Calculated properties

compound & system & theory & remark & result \\
\hline
bare TaN(100) (cubic, distorted) & reaction Ta(NMe2)5 → Ta(NMe2)4* + NMe2* (Ta(NMe2)5 = pentakis(dimethylamido)tantalum) at a full inhibitor layer of acetic acid (bound by AcOH → C2H3O2* + ½ H2; 5.2 per nm²), less one molecule per cell,, 1.54 nm² cell, gas at 10 Pa & transition-state theory on r2SCAN+rVV10 & not checked against measurements; from a constrained structure, not a true saddle; the ideal slab's distortion is peculiar to this cell; with estimated vibrations & Arrhenius activation energy of the surface reaction starting from the adsorbed state at 250 °C 1.61 eV; log10 of the forward prefactor in s⁻¹ at 250 °C, with the adsorbed state as the initial state 10.2; log10 k$_{fwd}$ (k$_{fwd}$ in s⁻¹, adsorbed reactant) at 250 °C -5.3; log10 of the one-way (forward) rate per site in s⁻¹ at 250 °C, with no reverse reaction -10.3 \\
amorphous MoO3 with 4.1 OH per nm² (a model of molybdenum's native oxide) & reaction C2H5O* + H2 → EtOH + H* at a full inhibitor layer of ethanol (bound by EtOH + OH* → C2H5O* + H2O; 3.4 per nm²), 1.46 nm² cell, gas at 10 Pa & transition-state theory on optB88-vdW//r2SCAN+rVV10 & r2SCAN+rVV10 missed its lab check on layers' densities and losses; one patch of a glass that a learned potential made & Arrhenius activation energy of the surface reaction starting from the adsorbed state at 250 °C 1.59 eV; log10 k$_{fwd}$ (k$_{fwd}$ in s⁻¹, adsorbed reactant) at 250 °C -4.5; log10 of the backward rate constant (s⁻¹) at 250 °C 13.0; base-10 logarithm of the reactive sticking coefficient, 250 °C -17.6 \\
SiOCH, modeled as methylated amorphous SiO$_2$ with 2.8 Si-CH$_3$ and 1.4 OH per nm² & reaction O-H* + Ni(dmap)2 → O-Ni(dmap)* + Hdmap (Ni(dmap)2 = bis(1-dimethylamino-2-propoxo)nickel) at a full inhibitor layer of (dimethylamino)trimethylsilane (bound by SiMe3(NMe2) + H* → SiC3H9* + C2H7N; 0.7 per nm²), 1.45 nm² cell, gas at 10 Pa & transition-state theory on ωB97M-V//r2SCAN+rVV10 & not checked against measurements; an unconfirmed saddle; one patch of a glass that a learned potential made; the slab may have a lower form; with estimated vibrations & Arrhenius activation energy of the surface reaction starting from the adsorbed state at 250 °C 0.52 eV; log10 k$_{fwd}$ (k$_{fwd}$ in s⁻¹, adsorbed reactant) at 250 °C 9.2; base-10 logarithm of the reactive sticking coefficient, 250 °C -4.2 \\
bare (110) face of tungsten & reaction Si(OH)(OtBu)3 → Si(OtBu)3* + OH* (Si(OH)(OtBu)3 = tris(tert-butoxy)(hydroxy)silane) at a full inhibitor layer of (dimethylamino)trimethylsilane (bound by SiMe3(NMe2) → SiC5H14N* + ½ H2; 2.0 per nm²), less one molecule per cell,, 1.48 nm² cell, gas at 10 Pa & transition-state theory on r2SCAN+rVV10 & not checked against measurements; with estimated vibrations & Arrhenius activation energy of the surface reaction starting from the adsorbed state at 250 °C 1.13 eV; log10 of the forward prefactor in s⁻¹ at 250 °C, with the adsorbed state as the initial state 11.5; log10 k$_{fwd}$ (k$_{fwd}$ in s⁻¹, adsorbed reactant) at 250 °C 0.5; log10 of the backward rate constant (s⁻¹) at 250 °C 1.4; log10 of the one-way (forward) rate per site in s⁻¹ at 250 °C, with no reverse reaction -2.4 \\
bare (0001) face of ruthenium & reaction Ru(tmm)(CO)3 → Ru(tmm)(CO)2* + CO* (Ru(tmm)(CO)3 = tricarbonyl(trimethylenemethane)ruthenium) at a full inhibitor layer of pinacolborane (bound by HBpin → BC6H12O2* + ½ H2; 2.5 per nm²), less one molecule per cell,, 1.57 nm² cell, gas at 10 Pa & transition-state theory on r2SCAN+rVV10 & not checked against measurements; from a constrained structure, not a true saddle; with estimated vibrations & Arrhenius activation energy of the surface reaction starting from the adsorbed state at 250 °C 0.05 eV; log10 of the forward prefactor in s⁻¹ at 250 °C, with the adsorbed state as the initial state 13.1; log10 k$_{fwd}$ (k$_{fwd}$ in s⁻¹, adsorbed reactant) at 250 °C 12.6; log10 of the backward rate constant (s⁻¹) at 250 °C 11.4; log10 of the one-way (forward) rate per site in s⁻¹ at 250 °C, with no reverse reaction 4.2 \\
amorphous HfO$_2$ with a surface F density of 6.7 nm⁻² & reaction [C2H6N]* + MoO2Cl2 → Cl* + [C2H6N]MoO2Cl at a full inhibitor layer of (dimethylamino)trimethylsilane (bound by SiMe3(NMe2) + F* → C2H6N* + SiC3H9F; 2.5 per nm²), 1.19 nm² cell, gas at 10 Pa & transition-state theory on r2SCAN+rVV10 & not checked against measurements; from a constrained structure, not a true saddle; one patch of a glass that a learned potential made; the slab has a lower form; with estimated vibrations & Arrhenius activation energy of the surface reaction starting from the adsorbed state at 400 °C 1.32 eV; log10 of the forward prefactor in s⁻¹ at 400 °C, with the adsorbed state as the initial state 13.2; log10 k$_{fwd}$ (k$_{fwd}$ in s⁻¹, adsorbed reactant) at 400 °C 3.3; log10 of the backward rate constant (s⁻¹) at 400 °C 11.2; base-10 logarithm of the reactive sticking coefficient, 400 °C -5.0 \\
wurtzite CoO(0001) with 5.7 bridging OH per nm² (a model of cobalt's native oxide), carrying the product of O-H* + Mo(NtBu)2(NMe2)2 → O-Mo(NtBu)2(NMe2)* + HNMe2 & reaction Mo(NtBu)2(NMe2)* + H2 → MoH(NtBu)2* + HNMe2, 1.40 nm² cell, gas at 10 Pa & transition-state theory on optB88-vdW//r2SCAN+rVV10 & not checked against measurements; the reference surface relaxed to a lower form; this method nearly closes the oxide's gap; with estimated vibrations & Arrhenius activation energy of the surface reaction starting from the adsorbed state at 250 °C 1.30 eV; log10 k$_{fwd}$ (k$_{fwd}$ in s⁻¹, adsorbed reactant) at 250 °C -2.4; log10 of the backward rate constant (s⁻¹) at 250 °C 0.8; Arrhenius desorption energy E$_{des}$ of the gaseous product, T = 250 °C 1.11 eV; base-10 logarithm of the product desorption rate constant in s⁻¹ at 250 °C 7.3; base-10 logarithm of the reactive sticking coefficient, 250 °C -14.7 \\
bare Cu(111) & reaction Ru(chd)(CO)3 → Ru(chd)(CO)2* + CO* (Ru(chd)(CO)3 = tricarbonyl(1,3-cyclohexadiene)ruthenium) at a full inhibitor layer of aniline (bound by aniline → C6H6N* + ½ H2; 5.4 per nm²), less one molecule per cell,, 1.48 nm² cell, gas at 10 Pa & transition-state theory on optB88-vdW//r2SCAN+rVV10 & not checked against measurements; from a constrained structure, not a true saddle; with estimated vibrations & Arrhenius activation energy of the surface reaction starting from the adsorbed state at 250 °C 2.83 eV; log10 k$_{fwd}$ (k$_{fwd}$ in s⁻¹, adsorbed reactant) at 250 °C -14.7; base-10 logarithm of the reactive sticking coefficient, 250 °C -27.5 \\